Formula & Symmetry & Case & Method & Remark & Result \\
\hline
gas-phase reaction TiCp2(OH)2 → TiCp2(OH) + OH & - & - & PBE0-D3(BJ) & not checked against measurements & bond strength as the dissociation enthalpy at T = 298 K 310.3 kJ mol⁻¹; ΔS of reaction at T = 298 K and p = 1 bar 175 J/(mol K) \\
hydroxylated α-cristobalite SiO₂(101) (4.9 OH/nm², single silanols) & - & etch step (*O)2(*S)SiF + CH3F(g) → (*O)2SiF2 + *S(CH3) (CH3F breaking the Si-S back bond; S in place of one of the site's O neighbours), 1.63 nm² cell & rev-vdW-DF2//r2SCAN+rVV10 & not checked against measurements & energy of adsorption before reaction (negative = favourable) -0.37 eV; reaction energy from separated reactants to product at the most favorable site found -0.45 eV \\
HCOOH* + O* → HCOO* + OH* on Ru(101̄5) & - & - & optB88-vdW//rev-vdW-DF2 & the same calculation in rev-vdW-DF2 missed its lab check; the barrier may be too low, as DFT didn't follow the whole path & activation energy Ea (reference: reactants adsorbed separately) 0.36 eV \\
tungsten disilicide (WSi₂) & #139 & Co diffusing by the vacancy mechanism, on W's site, paired with a vacancy of W, rich limits set by the pure elements or spontaneous vacancies, ignoring other compounds & RPBE on r2SCAN geometries & the same calculation in r2SCAN missed its lab check; may not be converged with the cell's size; an upper bound; diffusion in real samples may be far faster & activation energy of diffusion with equilibrium vacancies, W-rich 8.77 eV; activation energy of diffusion with equilibrium vacancies, Si-rich 7.86 eV \\
non-crystalline In-Zn oxide of metal composition In:Zn = 1:3 & - & Zn atom (bonded to 4 O at 1.89 to 2.08 Å), defect-free, quenched sample 3 & HSE06 on r2SCAN geometries & such values missed their lab check; a learned potential made the glass & C_Q(⁶⁷Zn) 21.5 MHz \\
reaction Co(acac)* → Co* + acac* on Al/Co-terminated CoAl(110) & - & acac: acetylacetonate & optB88-vdW//rev-vdW-DF2 & the same calculation in rev-vdW-DF2 missed its lab check; the program warned about an electronic state; DFT didn't follow the whole path & energy barrier for the surface reaction from the adsorbed initial state 0.83 eV \\
reaction CoCl* + H* → Co* + HCl* on Si-terminated CoSi2(111) precovered with 8.1 Cl per nm² & - & 1.12 nm² cell & optB88-vdW//rev-vdW-DF2 & the same calculation in rev-vdW-DF2 missed its lab check on clean surfaces' barriers; the layer rearranges into a higher form than its reference, and a lower one may exist; the surface itself rearranges; only an estimate, as no saddle converged & activation energy Ea (reference: reactants adsorbed separately) 1.11 eV \\
Al(C₂H₅)₃(ads) → Al(C₂H₅)₂(ads) + C₂H₅(ads) on Al₃Ti(110) (Al termination, I precoverage 6.4 nm⁻²) & - & 1.4 nm² cell & harmonic transition-state theory on rev-vdW-DF2 & this method missed its lab check on clean surfaces' barriers; the barrier may be too high, as the path starts above the reactants' lowest state; may be too fast, as any rise to the separated fragments isn't counted & log10(k1/s⁻¹), forward step, T = 200 °C -9.6; log10(k1/s⁻¹), forward step, T = 300 °C -6.1; log10(k1/s⁻¹), forward step, T = 400 °C -3.6; log10(sr) at 300 °C, with sr the reactive sticking coefficient without blocking by the layer -18.0 \\